C2As2Te [P-3m1] was studied in r2SCAN+D3(BJ), where its theoretical band gap equals 0.00 eV.
WMoSi4 [Cmmm] was studied in WC (remark: doubtful: it includes the strain energy of another functional's geometry), where its energy of formation equals -0.49 eV per atom.
Within GGA-PBE, a (001) thin film of PtAl (~10 Å thick, outermost Al replaced by Co) is found to have a density of states within about 0.2 eV of the Fermi level of 0.614 states/eV per atom, a spin polarisation near the Fermi level of -40.41 % and a largest spin moment on one atom of 1.968 μB.
A (100) slab of stishovite (SiO2) (8.4 Å thick film) was studied in non-SCC DFTB (tight binding), where its surface energy equals 0.87 J/m². In the lab, SiO2 (amorphous) shows a mean surface energy of 0.259 J/m² (296 K, heat of solution).